DFT results

Q: What does r2SCAN give for Si substituting for Ni at the coincidence interface of NiAl(110) with Si-terminated 3C-SiC(111) (area per solute 1.16 nm², supercell with 10:14 surface cells, rotation angle 10.9°, in-plane strains in SiC of 1.4% and -0.6%) (remark: not checked against measurements; an idealized interface, with no sites tried inside the SiC)?
A: The E_FS^seg, bulk NiAl substitutional site to NiAl fracture surface (negative if bound) is -1.38 eV.